DFT results

crystal; case; method; remark; E_ads of the molecule (negative = bound) [eV]
bare WC(0001) with W termination; "HfCl4 adsorbed on a full inhibitor layer of (dimethylamino)trimethylsilane (bound by SiMe3(NMe2) → SiC4H12N* + CH3*; 1.1 per nm²), cell footprint 0.88 nm²"; optB88-vdW//r²SCAN+rVV10; not checked against measurements; -1.83
clean TiN(100) surface; "dicarbonyl(cyclopentadienyl)(ethyl)ruthenium adsorbed on a full inhibitor layer of butanethiol (bound by BuSH → C4H9S* + ½ H2; 5.6 per nm²), cell footprint 1.78 nm²"; r²SCAN+rVV10; "not checked against measurements; its electronic state is in doubt; the reference layer relaxed to a lower form"; -0.38
bare Rh(111); MoF6 adsorbed, 0.99 nm² cell; RPBE//r²SCAN+rVV10; "not checked against measurements; its electronic state is in doubt; r2SCAN+rVV10's magnetism here may be an artefact"; 0.04
molybdenum (110) surface with an ordered (2×1) oxygen adlayer in three-fold hollows at half-monolayer coverage; "bis(ethylcyclopentadienyl)ruthenium adsorbed on a full inhibitor layer of (dimethylamino)trimethylsilane (bound by SiMe3(NMe2) → SiC3H9* + C2H6N*; 1.1 per nm²), less one molecule per cell,, cell footprint 1.82 nm²"; rev-vdW-DF2//r²SCAN+rVV10; not checked against measurements; -0.98